Within r²SCAN+rVV10, a surface Al atom (bonded to 3 O, H and Cl; 1.9 Å below the adsorbate-free surface's top heavy atom) beside the adsorbed product of the step O-H* + SiH2(NEt2)2 → O-SiH2(NEt2)* + HNEt2 on α-Al2O3(0001) chlorinated to 5.1 terminal Cl and 5.1 bridging OH per nm² (θ = 0.73 nm⁻²) (remark: the product may have lower forms) is found to have a minimum bond distance r_min(Al–O) of 1.74 angstrom, a max. Al-O bond distance of 1.91 angstrom, a bonded Al–H distance of 1.76 angstrom and a bonded Al–Cl distance of 2.16 angstrom.